Simulation summary

We ran DD-PBE0 on HSE06 geometries on Ru on Ge's site in rutile GeO2 (P42/mnm) (charge 0, spin 1, about D2h symmetry, nucleus: Ge with 6 O at 1.88 to 1.91 Å, 3.44 Å from the atom with the most spin, mean of 4 alike) (remark: the isotropic part lacks core polarization) and found that its ⁷³Ge Fermi contact hyperfine interaction is 1.01 MHz and its anisotropic ⁷³Ge hyperfine coupling constant b (A∥ = a + 2b) is -0.04 MHz. We ran r²SCAN+rVV10 on an O dangling bond (backed by one Al) with F in place of the O near the interface of amorphous Al2O3 on monolayer WSe2 (1.2 Å into the amorphous Al2O3 from interface 2) (remark: one site in one model; shallow levels aren't counted; includes a wider rearrangement of the stack) and found that its stable charge state across the band gap of monolayer WSe$_2$ is 0.00 e. When the reaction Al-N + H2S → Al-SH + H-N of one molecule with one Al-N bond in amorphous AlN (at one 1.84 Å bond picked for a low transition state, with the attacked Al bonded to 4 N, and the leaving N to 4 Al at angles of 87°, 119° and 125° to the bond, with the molecule beside it, before it reacts) is calculated with r²SCAN+rVV10 (remark: a learned potential made the glass; other bonds change too), the Bader charge on Al at the site of attack is 2.41 e, the Bader charge of the leaving nitrogen is -2.38 e, the Bader charge of the molecule-derived S is -0.27 e and the atoms-in-molecules (AIM) net charge of the transferred hydrogen is -0.02 e. We ran harmonic transition-state theory on r²SCAN+rVV10//rev-vdW-DF2 on the surface step RuCl4* + AlH2* → AlH2Cl* + RuCl3* on the Al/Ru-terminated (110) face of RuAl (remark: the same calculation in rev-vdW-DF2 missed its lab check on barriers; the slab's lower magnetic state isn't used; further bonds break past the saddle) and found that its log10 of the forward rate constant in s⁻¹ at 200 °C, per site at unit coverages is 4.4, its log10 of the forward rate constant in s⁻¹ at 300 °C, per site at unit coverages is 5.9, its log10 of the forward rate constant in s⁻¹ at 400 °C, per site at unit coverages is 6.9 and its common logarithm of the rate constant of the back reaction in s⁻¹ per site, at 300 °C and unit coverages is -0.5.